SrLaRu$_2$Ge$_2$ [P4mm] by r2SCAN -> formation enthalpy -0.63 eV per atom
Hf$_2$V$_4$CN$_5$ [P3m1] by PBEsol -> formation enthalpy -1.21 eV per atom
Ca$_2$LuWO$_6$ [C2/m] by r2SCAN -> ρ$_{calc}$ 6.943 g cm⁻³, mean NN distance 2.062 Å, a 9.643 Å, unit-cell parameter b 5.710 Å, c-axis length 5.647 Å, β angle of the conventional unit cell 124.6 deg
NbW$_3$Al$_4$ [Pm] by HSE06 -> D(E) averaged from about 0.2 eV below to about 0.2 eV above E$_F$ 0.312 states/eV per atom
Mg$_2$CaBN$_3$ [P6$_3$/mmc], (0001)-plane biaxial strain: -1.5% by vdW-DF-cx -> D(E) averaged from about 0.4 eV below to about 0.4 eV above E$_F$ 0.178 states/eV per atom
TaNbN2 [Pmma] by HSE06 -> calculated VBM–CBM gap 0.00 eV
AgF6Fr2Ga [Fm-3m, #225], (111) plane strained biaxially by +0.75% by PET-MAD-S 1.6 (machine-learned potential) (remark: without LO-TO splitting) -> highest phonon wavenumber at q = 0 (without LO–TO splitting) 464 cm⁻¹
Cd4HgSeTe4 [R3m] by Stillinger-Weber (force field) -> stiffness matrix element C44 18.28 GPa, ν$_{VRH}$ 0.303, longitudinal wave velocity of the polycrystalline aggregate 3.365 km s⁻¹, aggregate shear-wave velocity V$_S$ 1.789 km s⁻¹, θ$_D$ from elastic constants 186.3 K